## Ba2SrCu3F14 [C2/c]
r2SCAN results
density-of-states mass of conduction electrons: 12 m_0
effective density of states in the conduction band at 300 K: 1.1e+21 cm^-3
energy separation to the next conduction band of the same spin: 0.00 eV
density of states effective mass of holes: 18 m_0
VB effective density of states at 300 K: 1.9e+21 cm^-3
E(VB) − E(VB−1) in the spin channel of the valence-band maximum: 0.00 eV

## α-indium(III) iodate
r2SCAN results
density-of-states mass of conduction electrons: 1.3 m_0
effective density of states in the conduction band at 300 K: 3.6e+19 cm^-3
energy offset of the second conduction band from the first: 0.09 eV
mh: 13 m_0
density of states effective mass of holes: 16 m_0
VB effective density of states at 300 K: 1.6e+21 cm^-3

## wurtzite lithium chloride
r2SCAN results
density-of-states mass of conduction electrons: 0.53 m_0
effective density of states in the conduction band at 300 K: 9.6e+18 cm^-3
energy offset of the second conduction band from the first: 2.15 eV
mh: 2.3 m_0
density of states effective mass of holes: 2.8 m_0
VB effective density of states at 300 K: 1.2e+20 cm^-3

## GeVMoO6 [Pc]
r²SCAN+U results
density-of-states mass of conduction electrons: 4.1 m_0
effective density of states in the conduction band at 300 K: 2.1e+20 cm^-3
energy separation to the next conduction band of the same spin: 0.39 eV
mh: 5.9 m_0
density of states effective mass of holes: 6.3 m_0
VB effective density of states at 300 K: 4e+20 cm^-3

## AgPb2US5 [Cmc21]
r²SCAN+rVV10 results
density-of-states mass of conduction electrons: 6.9 m_0
effective density of states in the conduction band at 300 K: 4.5e+20 cm^-3
energy separation to the next conduction band of the same spin: 0.00 eV
mh: 1.9 m_0
density of states effective mass of holes: 3.1 m_0
VB effective density of states at 300 K: 1.3e+20 cm^-3

## MoBr3 (molybdenum(III) bromide) [P63/mcm]
r²SCAN+U+rVV10 results
density-of-states mass of conduction electrons: 6.2 m_0
effective density of states in the conduction band at 300 K: 3.9e+20 cm^-3
energy separation to the next conduction band of the same spin: 0.00 eV
mh: 3.6 m_0
density of states effective mass of holes: 5.0 m_0
VB effective density of states at 300 K: 2.8e+20 cm^-3

## Ba3Se2Br2 [C2/m]
r²SCAN+rVV10 results
density-of-states mass of conduction electrons: 0.99 m_0
effective density of states in the conduction band at 300 K: 2.5e+19 cm^-3
energy offset of the second conduction band from the first: 1.13 eV
mh: 2.4 m_0
density of states effective mass of holes: 3.6 m_0
VB effective density of states at 300 K: 1.7e+20 cm^-3

## C10H10CoI [Cmcm]
r²SCAN+rVV10 results
density-of-states mass of conduction electrons: 2.6 m_0
effective density of states in the conduction band at 300 K: 1e+20 cm^-3
energy offset of the second conduction band from the first: 0.00 eV
mh: 6.4 m_0
density of states effective mass of holes: 8.4 m_0
VB effective density of states at 300 K: 6.1e+20 cm^-3

## Gd3ScO6 [R-3]
r2SCAN results
density-of-states mass of conduction electrons: 0.84 m_0
effective density of states in the conduction band at 300 K: 1.9e+19 cm^-3
energy separation to the next conduction band of the same spin: 0.16 eV
mh: 6.7 m_0
density of states effective mass of holes: 13 m_0
VB effective density of states at 300 K: 1.2e+21 cm^-3

## Rb2K3AuP2 [P63/mmc]
r²SCAN+rVV10 results
density-of-states mass of conduction electrons: 0.33 m_0
effective density of states in the conduction band at 300 K: 4.8e+18 cm^-3
energy offset of the second conduction band from the first: 0.53 eV
mh: 1.9 m_0
density of states effective mass of holes: 4.4 m_0
VB effective density of states at 300 K: 2.3e+20 cm^-3

## RbMgRhF6 [Imma]
r2SCAN results
density-of-states mass of conduction electrons: 6.4 m_0
effective density of states in the conduction band at 300 K: 4.1e+20 cm^-3
energy offset of the second conduction band from the first: 0.82 eV
mh: 5.6 m_0
density of states effective mass of holes: 8.3 m_0
VB effective density of states at 300 K: 5.9e+20 cm^-3

## C18H12ClN2O2Rh [P-1]
r²SCAN+rVV10 results
density-of-states mass of conduction electrons: 4.9 m_0
effective density of states in the conduction band at 300 K: 2.7e+20 cm^-3
energy offset of the second conduction band from the first: 0.10 eV
mh: 26 m_0
density of states effective mass of holes: 13 m_0
VB effective density of states at 300 K: 1.2e+21 cm^-3

## Cs2Cu2P6O18·8H2O [P-1]
r2SCAN results
density-of-states mass of conduction electrons: 6.2 m_0
effective density of states in the conduction band at 300 K: 3.8e+20 cm^-3
energy separation to the next conduction band of the same spin: 0.02 eV
energy distance to the bottom of the conduction band of opposite spin: 3.10 eV
density of states effective mass of holes: 11 m_0
VB effective density of states at 300 K: 9.3e+20 cm^-3

## Ca3YbN2I2 [P3m1]
r2SCAN results
density-of-states mass of conduction electrons: 1.8 m_0
effective density of states in the conduction band at 300 K: 6.3e+19 cm^-3
energy offset of the second conduction band from the first: 0.25 eV
E(VB) − E(VB−1): 0.00 eV

## GaPOS3 [P1]
r2SCAN results
density-of-states mass of conduction electrons: 2.0 m_0
effective density of states in the conduction band at 300 K: 7.3e+19 cm^-3
energy offset of the second conduction band from the first: 0.32 eV
mh: 1.8 m_0
density of states effective mass of holes: 4.2 m_0
VB effective density of states at 300 K: 2.1e+20 cm^-3

## Ga2(TeO3)3·3H2O [R3c]
r2SCAN results
density-of-states mass of conduction electrons: 2.8 m_0
effective density of states in the conduction band at 300 K: 1.2e+20 cm^-3
energy offset of the second conduction band from the first: 0.15 eV
mh: 8.9 m_0
density of states effective mass of holes: 18 m_0
VB effective density of states at 300 K: 1.9e+21 cm^-3

## Cs2NaUBr6 [Fm-3m]
r²SCAN+U results
density-of-states mass of conduction electrons: 3.5 m_0
effective density of states in the conduction band at 300 K: 1.6e+20 cm^-3
energy separation to the next conduction band of the same spin: 0.00 eV
energy distance to the bottom of the conduction band of opposite spin: 0.13 eV
density of states effective mass of holes: 19 m_0
VB effective density of states at 300 K: 2e+21 cm^-3

## Ba2ZnIrO6 [Fm-3m]
r2SCAN results
density-of-states mass of conduction electrons: 1.8 m_0
effective density of states in the conduction band at 300 K: 6e+19 cm^-3
energy separation to the next conduction band of the same spin: 0.31 eV
mh: 2.6 m_0
density of states effective mass of holes: 3.2 m_0
VB effective density of states at 300 K: 1.4e+20 cm^-3

## C5H7ClN2NiO4 [Pna21]
r²SCAN+rVV10 results
density-of-states mass of conduction electrons: 4.2 m_0
effective density of states in the conduction band at 300 K: 2.2e+20 cm^-3
energy separation to the next conduction band of the same spin: 0.00 eV
energy distance to the bottom of the conduction band of opposite spin: 0.03 eV
mh: 9.7 m_0
density of states effective mass of holes: 5.5 m_0

## CsCr(CO3)2 [R-3]
r²SCAN+U results
density-of-states mass of conduction electrons: 6.7 m_0
effective density of states in the conduction band at 300 K: 4.4e+20 cm^-3
energy separation to the next conduction band of the same spin: 0.37 eV
energy distance to the bottom of the conduction band of opposite spin: 0.70 eV
mh: 6.3 m_0
density of states effective mass of holes: 13 m_0

## KCe(CO3)2 [C2/c]
r²SCAN+U results
density-of-states mass of conduction electrons: 19 m_0
effective density of states in the conduction band at 300 K: 2.1e+21 cm^-3
energy separation to the next conduction band of the same spin: 0.00 eV
energy distance to the bottom of the conduction band of opposite spin: 0.75 eV
density of states effective mass of holes: 30 m_0
VB effective density of states at 300 K: 4.2e+21 cm^-3

## β-osmium tetraphosphide [P-1]
r2SCAN results
density-of-states mass of conduction electrons: 1.7 m_0
effective density of states in the conduction band at 300 K: 5.4e+19 cm^-3
energy offset of the second conduction band from the first: 0.16 eV
mh: 0.66 m_0
density of states effective mass of holes: 1.4 m_0
VB effective density of states at 300 K: 4.3e+19 cm^-3

## LuYS3 [Cmcm]
r2SCAN results
density-of-states mass of conduction electrons: 0.60 m_0
effective density of states in the conduction band at 300 K: 1.2e+19 cm^-3
energy offset of the second conduction band from the first: 0.76 eV
mh: 0.71 m_0
density of states effective mass of holes: 0.87 m_0
VB effective density of states at 300 K: 2e+19 cm^-3

## Ca5Al2Ge2N8 [Pbcn]
r2SCAN results
density-of-states mass of conduction electrons: 0.37 m_0
effective density of states in the conduction band at 300 K: 5.6e+18 cm^-3
energy offset of the second conduction band from the first: 0.14 eV
mh: 1.1 m_0
density of states effective mass of holes: 2.4 m_0
VB effective density of states at 300 K: 9.1e+19 cm^-3

## K2(HF)4(HF2)F [P21/c]
r2SCAN results
density-of-states mass of conduction electrons: 0.60 m_0
effective density of states in the conduction band at 300 K: 1.2e+19 cm^-3
energy offset of the second conduction band from the first: 1.47 eV
density of states effective mass of holes: 28 m_0
VB effective density of states at 300 K: 3.8e+21 cm^-3
E(VB) − E(VB−1): 0.00 eV

## Pb2In3PaTe6 [C2/m]
r²SCAN+rVV10 results
density-of-states mass of conduction electrons: 20 m_0
effective density of states in the conduction band at 300 K: 2.3e+21 cm^-3
energy offset of the second conduction band from the first: 0.07 eV
mh: 0.83 m_0
density of states effective mass of holes: 0.92 m_0
VB effective density of states at 300 K: 2.2e+19 cm^-3

## ZnAl2TeSe3 [P1]
r²SCAN+rVV10 results
density-of-states mass of conduction electrons: 0.27 m_0
effective density of states in the conduction band at 300 K: 3.4e+18 cm^-3
energy offset of the second conduction band from the first: 0.36 eV
mh: 0.89 m_0
density of states effective mass of holes: 2.7 m_0
VB effective density of states at 300 K: 1.1e+20 cm^-3

## LiUIBr4 [C2/m]
r²SCAN+U results
density-of-states mass of conduction electrons: 20 m_0
effective density of states in the conduction band at 300 K: 2.3e+21 cm^-3
energy separation to the next conduction band of the same spin: 0.00 eV
mh: 8.3 m_0
density of states effective mass of holes: 8.9 m_0
VB effective density of states at 300 K: 6.7e+20 cm^-3

## K2LiSbO4 [I-4]
r2SCAN results
density-of-states mass of conduction electrons: 0.54 m_0
effective density of states in the conduction band at 300 K: 9.9e+18 cm^-3
energy offset of the second conduction band from the first: 3.88 eV
mh: 11 m_0
density of states effective mass of holes: 23 m_0
VB effective density of states at 300 K: 2.8e+21 cm^-3

## Li2ThGeSe4 [P2/m]
r2SCAN results
density-of-states mass of conduction electrons: 1.1 m_0
effective density of states in the conduction band at 300 K: 3e+19 cm^-3
energy offset of the second conduction band from the first: 0.31 eV
mh: 0.39 m_0
density of states effective mass of holes: 0.51 m_0
VB effective density of states at 300 K: 9.2e+18 cm^-3

## Cs2Cu3ZrF12 [R-3m]
r2SCAN results
density-of-states mass of conduction electrons: 4.1 m_0
effective density of states in the conduction band at 300 K: 2e+20 cm^-3
energy separation to the next conduction band of the same spin: 0.72 eV
energy distance to the bottom of the conduction band of opposite spin: 0.48 eV
mh: 12 m_0
density of states effective mass of holes: 7.6 m_0

## Fr2BiCuBr6 [Fm-3m]
r²SCAN+rVV10 results
density-of-states mass of conduction electrons: 0.75 m_0
effective density of states in the conduction band at 300 K: 1.6e+19 cm^-3
energy offset of the second conduction band from the first: 2.12 eV
mh: 0.49 m_0
density of states effective mass of holes: 1.4 m_0
VB effective density of states at 300 K: 4.2e+19 cm^-3